First-principles data

compound  symmetry  system  method  remark  result
an isolated pair of neutral B and Mn atoms  -  lowest electronic state found  scalar-relativistic r2SCAN  -  E_HOMO at R = 1.4 Å -4.40 eV; E_HOMO at R = 1.5 Å -4.73 eV; E_HOMO at R = 1.6 Å -4.89 eV
ZnGaInO4  P2/m  (Li_Zn + Al_Zn) complex, no cation disorder, lowest-energy defect geometry at each charge  HSEsol  not checked against measurements  transition level ε(+/0) measured from the VBM 0.12 eV; pressure coefficient of ε(+1/0) − EV -23 meV/GPa; d[EC − ε(+1/0)]/dP 46 meV/GPa
substitutional Al on Ni sites at the Σ3 (111)[1-10] STGB in CsCl-structured NiAl  -  solute coverage 7.04 atoms/nm²  r2SCAN + Landauer transport  this method missed its lab check on pure metals' clean boundaries; may not be converged  solute-induced increase in specific grain boundary resistance 0.744 fΩ m²; area-normalized resistance 1.44 fΩ m²; mean electron reflectivity 60.9 %; Landauer–Büttiker conductance per unit area 0.4219 ×10¹⁵ S/m²
alpha-quartz SiO2  P3221  (C_Si + Al_Si) complex, defect charge of -1  r²SCAN  -  Q_O (Bader, single atom at r = 2.8 Å from the defect centre) -1.61 e; Q_Si (Bader, single atom at r = 3.2 Å from the defect centre) 3.23 e; Q_O (Bader, single atom at r = 3.3 Å from the defect centre) -1.62 e; mean Bader charge on 2 Si atoms at 3.5 Å from the defect centre 3.23 e; mean Bader charge on 2 Si atoms at 3.8 Å from the defect centre 3.23 e; Q_O (Bader, single atom at r = 4.3 Å from the defect centre) -1.62 e
clean Al(111) surface  -  In atom (in C2H6In; bonded to 2 C, and to 2 Al of the surface) of reacted InMe3 (split into C2H6In (on Al) and CH3 (on Al)), surface concentration Γ = 0.91 nm⁻²  PBEsol ΔSCF on r2SCAN+rVV10 geometries  not checked against measurements; other products may be lower  core-level In 3d5/2 binding-energy shift (relative to In bonded to 3 C in gaseous InMe3, after adding the adsorbate-free surface's work function) -2.57 eV
AlHf  Cmcm  Hf_Al  r2SCAN + dilute-defect thermodynamics  not checked against measurements  E_f,eff (low T, stoichiometric composition) 1.33 eV
reactant complex of the gas-phase ligand exchange Pt(CH3)3Cp + AlH3 → PtH(CH3)2Cp + AlH2(CH3)  -  spin-zero state  PW6B95-D3(BJ)//ωB97X-D3(BJ)  not checked against measurements; a run didn't converge  enthalpy at 298 K with respect to the infinitely separated reactants -73.5 kJ/mol
diamond cubic Si  -  (Ni_i + B_Si) complex, ground-state structure at each charge state q  HSE06  it may have changed its form  defect level (0/-1) above Ev with +2% biaxial strain in the (001) plane, in the energetically preferred orientation 0.420 eV
amorphous ternary oxide containing indium and zinc in a mole ratio of 5 to 1  -  O vacancy holding two H (charge +1; as two H on metals; the missing O was bonded to 4 In and 1 Zn; nearest metals Zn at 1.9 Å, In at 2.4 Å, In at 2.6 Å, In at 2.8 Å and In at 2.8 Å)  LAK on r2SCAN geometries  not checked against measurements; a learned potential made the glass; the structure isn't a minimum in HSE06; this form is never the stable one in HSE06  overall ESR hyperfine broadening from In, Ga and H nuclei (standard deviation σ) 31.7 mT; rms EPR linewidth ΔB_rms (whole pattern, In, Ga and H hyperfine structure, top-contributing nucleus left out) 20.0 mT; spin delocalization (participation ratio, fraction of the ~170-atom cell) 0.061
bare Ru(0001)  -  reaction [C5H7N2]* + Ru(tmm)(CO)3 → [C5H7N2]Ru(tmm)(CO)2* + CO (Ru(tmm)(CO)3 = tricarbonyl(trimethylenemethane)ruthenium) at a full inhibitor layer of 1,3-dimethylimidazol-2-ylidene (bound by IMe → C5H7N2* + ½ H2; 3.8 per nm²), less one molecule per cell,, 1.57 nm² cell  rev-vdW-DF2//r2SCAN+rVV10  not checked against measurements; the top may be a constrained point on the way into the layer  transition-state energy referenced to the reactants at infinite separation 1.17 eV
dissociative (e,2e) reaction of gas-phase MnI3 leading to neutral MnI2 and the I⁺ ion  -  -  ωB97M-V//ωB97X-D3(BJ)  not checked against measurements; includes a large, rough spin-orbit shift; spin-contaminated  0 K thermochemical threshold energy 11.05 eV
antifluorite Rh2As  -  J ∥ [1-10] on (110), single crystal, Fuchs-Sondheimer-type diffuse surfaces with p = 0  r2SCAN + a Boltzmann size-effect model  not checked against measurements; its bulk resistivity comes from a calculation that missed its lab check  thin-film resistivity at 295 K and 5 nm thickness 11.8 μΩ-cm; thin-film resistivity at 295 K and 10 nm thickness 8.39 μΩ-cm; thin-film resistivity at 295 K and 20 nm thickness 6.47 μΩ-cm
c-BN  -  Ru_B, q = +1, n_def = 1 × 10²⁰ cm⁻³, no scattering by free carriers  PBEsol (partly with r2SCAN force constants) + T-matrix and Boltzmann transport  the same calculation in r2SCAN missed its lab check on dopants that give free carriers; the defect's scattering is probably a little low; from a small supercell, whose images affect the defect strongly  relative decrease in lattice thermal conductivity κL at 300 K 59 %; defect contribution to the thermal resistivity at 300 K 1.7 m K/kW
CH3C(CH3)N + O → CH3C(CH2)N + OH reaction with all species adsorbed on Mo(111)  -  -  r2SCAN+rVV10//rev-vdW-DF2  the same calculation in rev-vdW-DF2 missed its lab check  energy barrier measured from the isolated adsorbed reactants 0.82 eV
H-covered Si(001)-2×1, with its top layer of Ge  -  reaction H* + H* → H2(g) (recombinative desorption; both atoms leave one Ge atom) with both atoms from the first of two neighbouring top atoms that aren't dimerised (GeH-H and GeH-H), 2.36 nm² slab cell  ωB97M-V//r2SCAN+rVV10  not checked against measurements  energy of reaction to the separated products 1.11 eV; reaction energy ΔE before by-product desorption, products adsorbed 1.29 eV
amorphous Ga-Zn oxide (Ga:Zn = 1:2)  -  Ga atom (bonded to 4 O; 3.85 Å from the defect) at an O vacancy holding two H (charge 0; as two H on metals; the missing O was bonded to 1 Ga and 3 Zn; nearest metals Zn at 1.6 Å, Ga at 1.9 Å, Zn at 1.9 Å, Zn at 3.0 Å and Zn at 3.2 Å)  LAK on r2SCAN geometries  such values missed their lab check; a learned potential made the glass  ⁷¹Ga quadrupole coupling constant (C_Q) 12.7 MHz
amorphous ternary oxide containing gallium and zinc in a mole ratio of 1 to 1  -  Zn atom (bonded to 4 O; 2.59 Å from the defect) at interstitial H (charge -1; as a hydroxyl; nearest metals Zn at 2.5 Å, Ga at 2.6 Å, Zn at 2.6 Å, Zn at 2.6 Å and Zn at 2.6 Å)  r²SCAN  such values missed their lab check; a learned potential made the glass; it may ionize in a larger cell; metals trap two of the electrons, and in HSE06 such forms are almost never as stable as charge +1; includes a lasting rearrangement of the glass  ⁶⁷Zn C_Q -24.8 MHz; quadrupolar asymmetry 0.38
In2O3 (amorphous)  -  In atom (bonded to 6 O at 2.16 to 2.30 Å), sample 1, generated by quenching, no defect introduced  r2SCAN with semicore states  such values missed their lab check, which had only other elements; a learned potential made the glass  QCC C_Q for In-115 -143 MHz
Al_Rh at the asymmetric Σ75 (3 -4 0)/(2 -11 10) GB (θ = 52.2°) in CsCl-structured RhAl  -  lowest-energy of the configurations sampled, 3.01 antisite atoms nm⁻²  PBEsol + Landauer transport  the same calculation in r2SCAN missed its lab check on pure metals' clean boundaries; includes any change in the boundary's own structure; may not be converged  solute-induced increase in specific grain boundary resistance -0.61 fΩ m²
the gas-phase reaction H2O + cyclo[OSiH2OSiH2] → HOSiH2OSiH2OH  -  second reactant: a molecular model of a siloxane ring of two Si; surface modeled: silica  transition-state theory with Eckart tunneling on ωB97M-V//ωB97X-D3(BJ)  not checked against measurements  log10 of the bimolecular rate constant in cm³/(molecule·s) at 100 °C (high-pressure limit) -19.5; log10 of the bimolecular rate constant in cm³/(molecule·s) at 200 °C (high-pressure limit) -18.1; log10 of the bimolecular rate constant in cm³/(molecule·s) at 300 °C (high-pressure limit) -17.2; log10 of the bimolecular rate constant in cm³/(molecule·s) at 400 °C (high-pressure limit) -16.5
In-Ga-Zn oxide (amorphous, 4:2:3 metal atomic ratio)  -  sample 2, generated by quenching, no defect introduced  HSE06 ΔSCF on r2SCAN geometries  such values missed their lab check; a learned potential made the glass  change in the site-averaged binding-energy spacing ΔEB(O 1s − In 3d) on going from crystalline In2O3 to the sample 0.07 eV; change in mean [BE(O 1s) − BE(Ga 2p)] vs. crystalline β-Ga2O3 -0.39 eV; change in the site-averaged binding-energy spacing ΔEB(O 1s − Zn 2p) on going from crystalline ZnO to the sample -0.33 eV
In-Ga-Zn oxide (amorphous, 2:1:3 metal atomic ratio)  -  Ga atom (neighbours O at 1.81, 1.84 and 1.86 Å; nearest metal Zn at 2.88 Å; 1.84 Å from the defect) with the most spin in its sphere at an O vacancy (charge +1; the missing O was bonded to 1 Ga and 3 Zn; nearest metals Ga at 1.8 Å, Zn at 1.9 Å, Zn at 2.4 Å, Zn at 2.4 Å and Zn at 3.3 Å)  LAK on r2SCAN geometries  not checked against measurements; a learned potential made the glass; it may ionize in a larger cell; the isotropic part lacks core polarization; this form is never the stable one in HSE06  isotropic hyperfine coupling a_iso of gallium-69 934 MHz; gallium-69 principal hyperfine value of least magnitude 877 MHz; principal ⁶⁹Ga HFCC (middle in magnitude) 881 MHz; gallium-69 principal hyperfine parameter A of largest magnitude 1044 MHz
amorphous In-Ga-Zn oxide (In:Ga:Zn = 3:1:1)  -  O atom (neighbours Ga at 2.11 Å (which has 5 O), In at 2.16 Å (6 O), In at 2.17 Å (6 O), In at 2.28 Å (4 O); 3.07 Å from the defect) at an O vacancy (charge +1; the missing O was bonded to 4 In; nearest metals In at 2.1 Å, In at 2.2 Å, In at 2.6 Å, In at 2.6 Å and In at 3.7 Å)  HSE06 on r2SCAN geometries  not checked against measurements; a learned potential made the glass; the structure isn't a minimum in HSE06; it may ionize in a larger cell; this form is never the stable one in HSE06  isotropic component of the ¹⁷O hyperfine tensor -64.5 MHz; smallest-magnitude ¹⁷O A-tensor principal component -55.7 MHz; principal ¹⁷O HFCC (middle in magnitude) -56.2 MHz; ¹⁷O hyperfine coupling Azz (largest-magnitude principal value) -81.5 MHz
I atom adsorbed on the Al/Sc-terminated (111) surface of Al3Sc  -  -  optB88-vdW//rev-vdW-DF2  the same calculation in rev-vdW-DF2 missed its lab check on binding energies  harmonic Gibbs free energy of adsorption at 10 Pa and 200 °C -2.08 eV; harmonic Gibbs free energy of adsorption at 10 Pa and 300 °C -1.88 eV; harmonic Gibbs free energy of adsorption at 10 Pa and 400 °C -1.67 eV
clean (100)-oriented TiN surface  -  reaction [C4H7O]* + Ru(dmbd)(CO)3 → [C4H7O]Ru(dmbd)(CO)2* + CO (Ru(dmbd)(CO)3 = tricarbonyl(2,3-dimethylbutadiene)ruthenium) at a full inhibitor layer of butanal (bound by butanal → C4H7O* + ½ H2; 5.6 per nm²), less one molecule per cell,, lateral cell area: 1.78 nm²  rev-vdW-DF2//r2SCAN+rVV10  not checked against measurements; from a constrained structure, not a true saddle  transition-state energy referenced to the reactants at infinite separation 3.48 eV
the Al adatom on Al/Cu-terminated C2/m CuAl(20-1)  -  ideal cut, cell with β = 125°  RPBE  the same calculation in r2SCAN missed its lab check on pure metals' adatoms; another, rearranged cut of this plane is lower; this ideal face wouldn't be stable in equilibrium  Em (∥ [0-10]) 0.65 eV; migration barrier across [0-10] 1.19 eV
B1 MgO  -  P_O, total spin moment of 1 μB in the +2 charge state and 2 μB in the +1 charge state  DD-r2SCAN  one charge is never the lowest (negative U)  transition level ε(2+/+) measured from the VBM 2.77 eV; transition level ε(2+/+) measured down from the CBM 5.86 eV
Hf–H bond in gas-phase HfH  -  -  B2GP-PLYP-D3(BJ)//ωB97X-D3(BJ)  not checked against measurements; an atom's spin-orbit lowering may be too small  D_0 2.65 eV
SiO2/Si(001) under 1.5% biaxial compressive strain  -  Si atom (bonded to 4 Si at 2.33 to 2.34 Å; 2.6 Å from the defect's centre; 8.9 Å into the Si from the interface) at interstitial H (charge -1; 9.0 Å into the Si from the interface) in a stack  r2SCAN ΔSCF on HSE06 geometries  atoms' shifts narrowly missed their lab check; one small model of the interface; the frozen core made Si's shifts 12% too large in test molecules  BE(Si 2p) − mean BE(Si 2p inside defect-free Si) -0.56 eV
phosphorus–gallium neutral-atom pair in isolation  -  lowest-energy state found, with respect to the isolated atoms  scalar-relativistic CCSD(T)  not checked against measurements  interaction potential at an internuclear distance of 1.8 Å -0.143 eV; interaction potential at an internuclear distance of 2 Å -1.374 eV
amorphous WO3 with 4.1 OH per nm² (a model of tungsten's native oxide)  -  reaction [C4H9S]* + MoCl5 → Cl* + [C4H9S]MoCl4 at a full inhibitor layer of butanethiol (bound by BuSH + OH* → C4H9S* + H2O; 4.1 per nm²), 1.46 nm² cell, gas at 10 Pa  transition-state theory on r2SCAN+rVV10  not checked against measurements; a lower path may exist; an unconfirmed saddle; one patch of a glass that a learned potential made; with estimated vibrations  Arrhenius activation energy of the reaction from the adsorbed state at 400 °C 0.98 eV; log10(A / s⁻¹) for the reaction from the adsorbed state at 400 °C 12.5; base-10 logarithm of the unimolecular rate constant from the adsorbed state in s⁻¹ at 400 °C 5.1; log10 of the probability of reaction per gas-surface collision at 400 °C -7.5
gas-phase dissociation GaHMeCl⁺ → GaHCl⁺ + CH3  -  -  ωB97M-V//ωB97X-D3(BJ)  not checked against measurements  reaction energy for dissociation at 0 K 0.91 eV